Calculated properties

fluorite-type CoSi2 (space group Fm-3m), (110) surface, 7.5 Å film by PW91 -> D(E) averaged from about 0.2 eV below to about 0.2 eV above E$_F$ 0.633 states/eV per atom
niobium(IV) carbide, (0001)-oriented film, about 9 Å thick by WC -> D(E) averaged from about 0.2 eV below to about 0.2 eV above E$_F$ 0.413 states/eV per atom
Re$_2$AlB$_2$ (space group Cmmm), (110) face, 11.7 Å film by DFT-PBE -> D(E) averaged from about 0.2 eV below to about 0.2 eV above E$_F$ 0.487 states/eV per atom
hcp cobalt (space group P6$_3$/mmc), (0001) face, 14.1 Å film by PW91 -> D(E) averaged from about 0.2 eV below to about 0.2 eV above E$_F$ 0.932 states/eV per atom, spin polarization ratio near the Fermi energy -66.12 %, largest atomic spin magnetic moment 1.674 μB